| Crystal | Space group | Method | Result |
|---|---|---|---|
| diindium selenide (In<sub>2</sub>Se) | Cmcm | r2SCAN+rVV10 | imaginary part of the interband dielectric function at 0.5 eV 12; imaginary part of the interband dielectric function at 0.75 eV 18; imaginary part of the interband dielectric function at 1 eV 20; imaginary part of the interband dielectric function at 1.25 eV 26; imaginary part of the interband dielectric function at 1.5 eV 29; imaginary part of the interband dielectric function at 2 eV 23 |
| LaIr2 | Fd-3m | r2SCAN | imaginary part of the interband dielectric function at 3 eV 15; imaginary part of the interband dielectric function at 5 eV 11 |
| In<sub>3</sub>Y<sub>2</sub> | Fdd2 | r2SCAN | imaginary part of the interband dielectric function at 0.5 eV 61; imaginary part of the interband dielectric function at 0.75 eV 40; imaginary part of the interband dielectric function at 1 eV 35; imaginary part of the interband dielectric function at 1.25 eV 34; imaginary part of the interband dielectric function at 1.5 eV 27; imaginary part of the interband dielectric function at 2 eV 19 |
| CaCuSn | P-6m2 | r2SCAN | imaginary part of the interband dielectric function at 0.5 eV 11; imaginary part of the interband dielectric function at 0.75 eV 13; imaginary part of the interband dielectric function at 1 eV 1.8; imaginary part of the interband dielectric function at 1.25 eV 0.71; imaginary part of the interband dielectric function at 1.5 eV 1.9; imaginary part of the interband dielectric function at 2 eV 23 |
| Pt15ZnSn4 | P4/mmm | r2SCAN | imaginary part of the interband dielectric function at 3 eV 18; imaginary part of the interband dielectric function at 5 eV 7.5 |
| Ni<sub>9</sub>Fe<sub>2</sub>Ti | P4/mmm | r2SCAN | imaginary part of the interband dielectric function at 3 eV 18; imaginary part of the interband dielectric function at 5 eV 6.0 |
| InPt<sub>4</sub>PdGe | P4/mmm | r2SCAN | imaginary part of the interband dielectric function at 3 eV 13; imaginary part of the interband dielectric function at 5 eV 6.1 |
| Cu<sub>4</sub>PaSi<sub>3</sub> | P4/mmm | r2SCAN | imaginary part of the interband dielectric function at 3 eV 11; imaginary part of the interband dielectric function at 5 eV 10 |
| V<sub>3</sub>C<sub>2</sub> | P2<sub>1</sub>/m | r2SCAN | imaginary part of the interband dielectric function at 3 eV 13; imaginary part of the interband dielectric function at 5 eV 11 |
| GaNbTaC | P-6m2 | r2SCAN | imaginary part of the interband dielectric function at 0.5 eV 28; imaginary part of the interband dielectric function at 0.75 eV 27; imaginary part of the interband dielectric function at 1 eV 25; imaginary part of the interband dielectric function at 1.25 eV 23; imaginary part of the interband dielectric function at 1.5 eV 20; imaginary part of the interband dielectric function at 2 eV 16 |
| RhV<sub>2</sub>Nb | P4<sub>2</sub>/mmc | r2SCAN | imaginary part of the interband dielectric function at 3 eV 18; imaginary part of the interband dielectric function at 5 eV 9.7 |
| Ga<sub>4</sub>Pd<sub>2</sub>Mg | P4<sub>2</sub>/mnm | r2SCAN | imaginary part of the interband dielectric function at 0.5 eV 66; imaginary part of the interband dielectric function at 0.75 eV 50; imaginary part of the interband dielectric function at 1 eV 41; imaginary part of the interband dielectric function at 1.25 eV 35; imaginary part of the interband dielectric function at 1.5 eV 31; imaginary part of the interband dielectric function at 2 eV 34 |